Computed values

Q: What does r²SCAN give for Cl_i migration in Ni3Si in Pm-3m, #221 (highest saddle point for 3D diffusion, Cl coordinated by 4 Ni and 1 Si, host Ni displaced from lattice sites)?
A: The vibrational energy ħω of Cl in the fixed host (lower of two modes across the path) is 32 meV and the vibrational energy ħω of Cl in the fixed host (higher of two modes across the path) is 63 meV.

Task: estimate the r²SCAN result for the point defect Cl_i in IrO2 in P42/mnm, #136 (a further low-energy defect structure, host O dislodged to an off-lattice position by Cl taking its site, 3 Ir and 4 O around the Cl atom, which lies 0.26 Å from the closest ideal O site).
Answer: vibrational energy ħω of Cl in the fixed host (lowest of three modes) 18 meV, vibrational energy ħω of Cl in the fixed host (middle of three modes) 53 meV and vibrational energy ħω of Cl in the fixed host (highest of three modes) 66 meV